α-cristobalite SiO$_{2}$(101) with a single-silanol density of 4.9 nm⁻², band of the torsion of OH bonded to Si (one mode per cell) at the reacting site after the step O-H* + Mo(NtBu)2(NMe2)2 → O-Mo(NtBu)2(NMe2)* + HNMe2, cell area 1.6 nm² by DFT (PBEsol) (remark: not checked against measurements; the product may have lower forms) -> out-of-plane IR intensity per cell 17 km/mol
otherwise H-terminated Si(110), band of the Si-H stretch of SiH bonded to three Si (2 modes per cell) at the reacting site before the step BH3(g) → BH2* + H* (at two bonded surface atoms (bare Si and bare Si)), cell area 1.3 nm² by r2SCAN+rVV10 (remark: not checked against measurements; this method's intensities are noisy on Si and Ge, and weak ones by twofold or more) -> out-of-plane IR intensity per cell 21 km/mol